DFT results

r²SCAN+U predicts that the O 1s core level of VO2 (P4/ncc) has a VBM-referenced binding energy (BE) of 529.32 eV.